First-principles data

RuAl(110) on MgF2(101) (rutile structure); r²SCAN+rVV10 with HSE06 band edges; Schottky barrier Φ_n 3.06 eV
pyrite-type CuS2(100)/rhombohedral In6WO12(11-20); r²SCAN+rVV10 with HSE06 band edges (remark: this method failed a lab check: a barrier's change between two metals on one substrate); Schottky barrier Φ_n 2.25 eV; Schottky barrier Φ_p 1.47 eV
Dy on InAs(110); r²SCAN with HSE06 band edges (remark: this method failed a lab check: a barrier's change between two contacts on one III–V crystal; this method failed a lab check: a barrier's change between two nitrides or other such compounds on Si or Ge; 4f levels left out); Schottky barrier Φ_n -0.41 eV; Schottky barrier Φ_p 0.66 eV
orthorhombic SrRuO3(010)/cubic GaP(100); r²SCAN+rVV10 with HSE06 band edges (remark: this method failed a lab check: a barrier's change between two metals on one substrate); Schottky barrier Φ_n 0.94 eV; Schottky barrier Φ_p 1.27 eV
Mo(110) on InTaO4(010) (wolframite structure); r²SCAN+rVV10 with HSE06 band edges; Schottky barrier Φ_n 1.07 eV
orthorhombic TiGe2(010)/orthorhombic Si2N2O(010); r²SCAN+rVV10 with HSE06 band edges (remark: this method failed a lab check: a barrier's change between two metals on one substrate); Schottky barrier Φ_n 4.08 eV; Schottky barrier Φ_p 2.57 eV
L21 Co2MnAl(110)/half-Heusler LiAlSi(110); r²SCAN+rVV10 with HSE06 band edges (remark: this method failed a lab check: a barrier's change between two metals on one substrate); Schottky barrier Φ_n 0.18 eV; Schottky barrier Φ_p 0.28 eV
cubic TaC(100)/trigonal Mg3Nb6O11(01-12); r²SCAN+rVV10 with HSE06 band edges (remark: this method failed a lab check: a barrier's change between two metals on one substrate); Schottky barrier Φ_n 0.50 eV; Schottky barrier Φ_p 0.69 eV
AuCu3 on CdSe(0001); r²SCAN with HSE06 band edges (remark: this method failed its lab check); Schottky barrier Φ_n 0.11 eV; Schottky barrier Φ_p 1.31 eV
Bi(0001) on SnO2(100) (rutile structure); r²SCAN+rVV10 with HSE06 band edges; Schottky barrier Φ_n -0.61 eV
TiAl3/Ge(111) interface; r²SCAN with HSE06 band edges (remark: this method failed its lab check); Schottky barrier Φ_n 0.58 eV; Schottky barrier Φ_p 0.08 eV
TiSi2(021) [Cmcm]/rhombohedral RbDyO2(10-14); r²SCAN+rVV10 with HSE06 band edges (remark: this method failed a lab check: a barrier's change between two metals on one substrate; 4f levels left out); Schottky barrier Φ_n 1.30 eV; Schottky barrier Φ_p 3.73 eV